First-principles data

When a neutral missing N atom (site 4 of 5) in Sc2GaAl2N5 [R3m] (40-atom simulation cell, with respect to the elemental phases) is calculated with r²SCAN+D3(BJ), the E_f is 4.68 eV. We ran DFT (r2SCAN) on Ni4Au2Cu3 [C2/m] and found that its E_f is 0.08 eV per atom.